| crystal | symmetry | system | theory | remark | result | measured |
|---|---|---|---|---|---|---|
| radium silver tin sulfide RaAg2SnS4 | I222, No. 23 | (010) slab, 3.6 Å film | PBEsol | - | electron affinity χ 3.76 eV | - |
| MgCdZnO3 | P63mc | neutral Cd vacancy, 48-atom cell | HLE16 | - | total magnetic moment per cell 1.996 μB; highest spin moment of any atom 0.523 μB | - |
| alpha-PbO | P4/nmm | Cr substituting for Pb, 1 in 16 | HSE06 | - | calculated widest gap in the density of states around E_F 1.819 eV; calculated energy gap between occupied and unoccupied states 1.819 eV; total magnetic moment per cell 4 μB | undoped PbO (α-PbO litharge, tetragonal, P4/nmm): band gap 1.92 eV |
| Th3P4-type As4Pa3 | - | Sb dopant on an As site, 1 in 16 | r2SCAN+D4+SOC | - | electronic DOS in a window of about ±0.4 eV centered on the Fermi energy 1.816 states/eV per atom | - |
| hafnium titanium niobium nitride HfTi4NbN6 | P4mm, No. 99 | Pb dopant on a Hf site, 1 in 4 | HSE03 | - | electronic DOS in a window of about ±0.4 eV centered on the Fermi energy 0.287 states/eV per atom | - |
| AsB4P2Sb | P-4m2, No. 115 | - | r2SCAN | - | calculated widest gap in the density of states around E_F 0.823 eV; calculated energy gap between occupied and unoccupied states 0.823 eV | - |
| GaSSe3Zr2 | C2/m, No. 12 | - | PET-OMat-S (machine-learned potential) | - | volume 26.1 Å3/atom | - |
| yttrium orthoniobate (YNbO4) | P2/c, No. 13 | (010) slab, 16.2 Å film | r2SCAN | - | valence band maximum below the vacuum level 7.34 eV | - |
| barium lanthanum titanium oxide BaLaTi2O6 | P4/mmm, No. 123 | neutral N interstitial, 30-atom cell, from the pure elements | r2SCAN+D3(BJ) | - | defect formation energy 2.78 eV | - |
| intermetallic Mg3TiRh4 | P4/mmm, No. 123 | Fe dopant on a Rh site, 1 in 16 | r2SCAN | - | electronic DOS in a window of about ±0.4 eV centered on the Fermi energy 0.380 states/eV per atom; degree of spin polarisation around E_F -13.50 %; total magnetic moment per cell 2.733 μB; highest spin moment of any atom 2.889 μB | - |
| intermetallic MoCo2Pt | - | (100) slab, about 7 Å thick, with Ir for the outermost Co | TM | - | calculated E_gap 0.00 eV | - |
| Zr2Si | I4/mcm | Co substituting for Si, 1 in 8 | BEEF-vdW | - | substitution energy E_sub 2.11 eV | - |
| niobium nickel arsenide Nb4NiAs | P4/mcc, No. 124 | - | MACE-MPA-0 (machine-learned potential) | - | ΔH_f -0.31 eV atom⁻¹ | - |
| CoGe2Ni7Si2 | Pm, No. 6 | - | r2SCAN+rVV10 | - | electronic DOS in a window of about ±0.4 eV centered on the Fermi energy 0.437 states/eV per atom | - |
| magnesium germanide Mg3Ge2 | P4_32_12, No. 96 | Ga dopant on a Ge site, 1 in 16 | r2SCAN | doubtful: it includes the strain energy of another functional's geometry | substitution energy E_sub -0.08 eV | - |
| KSrBrI2 | Cmcm | neutral K-on-Sr antisite, 30-atom cell | r2SCAN | - | average outward breathing displacement of the defect's nearest neighbours 0.204 Å; maximum change in position of a host atom 0.246 Å | - |
| YScIn2N4 | P21/m | - | HSE06 | - | calculated E_gap 2.22 eV | - |
| tantalum molybdenum nitride TaMo2N3 | P-31m, No. 162 | neutral Mo vacancy (site 1 of 3), 36-atom cell, from the pure elements | r2SCAN+SOC | - | defect formation energy 0.48 eV | - |
| strontium dioxide (SrO2) | C2/c, No. 15 | (010) slab, 5.7 Å film | HSE06 | - | average nearest-neighbor distance 1.790 Å; z_max − z_min of the slab's atomic positions 4.252 Å; shortest interatomic contact 1.455 Å | - |
| silver potassium carbonate (KAgCO3) | Ibca, No. 73 | N dopant on an O site (4-fold site), 1 in 12 | r2SCAN | - | substitution energy E_sub 3.94 eV | - |
| TiNbWN3 | P3m1 | neutral Ti-on-W antisite, 24-atom cell | LAK | - | electronic DOS in a window of about ±0.4 eV centered on the Fermi energy 0.316 states/eV per atom | - |
| Ca4H3F5 | P-43m | - | r2SCAN | - | volume 13.4 Å3/atom | - |
| cadmium(II) selenide (CdSe) | P4_2/mnm, No. 136 | (001) slab, 8.6 Å film | N12 | doubtful: it includes the strain energy of another functional's geometry | γ_surf 0.24 J m⁻² | - |
| intermetallic CrMnAl | I4mm, No. 107 | (100) slab, 4.2 Å film | PBEsol+DMFT | doubtful: the cell's symmetry or starting geometry may have kept it from a lower structure | largest persistent d-electron local moment in the paramagnet 2.827 μB; highest instantaneous on-site magnetic moment of the d electrons 3.188 μB | - |
| titanium zirconium molybdenum sulfide Ti2ZrMoS8 | C2/m, No. 12 | - | r2SCAN+rVV10 | - | average distance between S and its 3 nearest neighbours 2.463 Å | - |
| hafnium niobium silicide HfNb2Si2 | P4/mbm, No. 127 | (100) slab, 13.6 Å film | LDA | doubtful: it includes the strain energy of another functional's geometry | γ_surf 2.94 J m⁻² | - |
| strontium vanadium zinc fluoride SrVZnF6 | P312, No. 149 | (11-20) slab, 8.1 Å film | HISS | - | net spin moment 0.33 μB/atom | - |
| La4ZnCd2HgSi4 | C2 | - | WC | doubtful: it includes the strain energy of another functional's geometry | ΔH_f -0.57 eV atom⁻¹ | - |
| barium nickel silicide BaNi2Si | Pmmn, No. 59 | (100) slab, 8.0 Å film | r2SCAN | - | γ_surf 1.14 J m⁻² | - |
| BiLa3Sb3Y | Immm, No. 71 | - | PBEsol | doubtful: the average over energy may be far from the value at the Fermi level itself, and can even change the other way | electronic DOS in a window of about ±0.4 eV centered on the Fermi energy 0.202 states/eV per atom | - |
| BaMnAs2O8 | C2/m | (100) surface, 12.1 Å film | PBEsol | not the ground state | γ_surf 1.05 J m⁻² | - |
| zirconium rhodium arsenide ZrRhAs | Pnma, No. 62 | (010) slab, 7.8 Å film | rVV10 | - | electronic DOS in a window of about ±0.2 eV centered on the Fermi energy 0.597 states/eV per atom | - |